Simulation summary

Y2ZrInN [No. 123] | r2SCAN meta-GGA | ε′(633 nm): 7.0 | Im(ε) at 633 nm: 21
ZrNi6Ga [No. 123] | r2SCAN meta-GGA | ε′(633 nm): -8.7 | Im(ε) at 633 nm: 35
Ba3Rh2Zn4 [No. 12] | r2SCAN meta-GGA | ε′(633 nm): -2.7 | Im(ε) at 633 nm: 18
Ca8P5Se [No. 82] | r2SCAN meta-GGA | ε′(633 nm): 7.0 | Im(ε) at 633 nm: 0.14
Zr6SnTe [No. 200] | r2SCAN meta-GGA | ε′(633 nm): -4.0 | Im(ε) at 633 nm: 22
SrLaPt2As2 [No. 164] | r2SCAN meta-GGA | ε′(633 nm): 0.74 | Im(ε) at 633 nm: 8.5
LaPdTl [No. 189] | r2SCAN meta-GGA | ε′(633 nm): -3.3 | Im(ε) at 633 nm: 19
Sc2Cu3 [No. 43] | r2SCAN meta-GGA | ε′(633 nm): -11 | Im(ε) at 633 nm: 12
WN [No. 62] | r2SCAN meta-GGA | ε′(633 nm): -0.09 | Im(ε) at 633 nm: 27
Ba2Mg3Ga2 [No. 12] | r2SCAN meta-GGA | ε′(633 nm): 4.4 | Im(ε) at 633 nm: 19
Y6InS4 [No. 63] | r2SCAN meta-GGA | ε′(633 nm): -5.8 | Im(ε) at 633 nm: 11
ordered Ta0.75Nb0.25 [No. 225] | r2SCAN meta-GGA | ε′(633 nm): -3.4 | Im(ε) at 633 nm: 7.8
HoNiAl2 [No. 63] | r2SCAN meta-GGA | ε′(633 nm): -1.7 | Im(ε) at 633 nm: 20
HfFe4P12 [No. 204] | r2SCAN meta-GGA | ε′(633 nm): 18 | Im(ε) at 633 nm: 16
Sc3AsOS [No. 11] | r2SCAN meta-GGA | ε′(633 nm): 2.5 | Im(ε) at 633 nm: 5.6
Sr2In17 [No. 166] | r2SCAN meta-GGA | ε′(633 nm): -27 | Im(ε) at 633 nm: 20
AgGa6Al [P-1] | r2SCAN meta-GGA | ε′(633 nm): -32 | Im(ε) at 633 nm: 33
VRh4Pt4 [No. 139] | r2SCAN meta-GGA | ε′(633 nm): -31 | Im(ε) at 633 nm: 38
Y2InC [No. 194] | r2SCAN meta-GGA | ε′(633 nm): 0.09 | Im(ε) at 633 nm: 9.5
HfRuAl [No. 63] | r2SCAN meta-GGA | ε′(633 nm): 4.9 | Im(ε) at 633 nm: 16
Nb2CoZn3 [No. 194] | r2SCAN meta-GGA | ε′(633 nm): 0.98 | Im(ε) at 633 nm: 23
YAgIn [No. 62] | r2SCAN meta-GGA | ε′(633 nm): -3.2 | Im(ε) at 633 nm: 10
BaIrZn2 [No. 63] | r2SCAN meta-GGA | ε′(633 nm): -5.1 | Im(ε) at 633 nm: 18
Pt2CuZn [No. 225] | r2SCAN meta-GGA | ε′(633 nm): -4.9 | Im(ε) at 633 nm: 21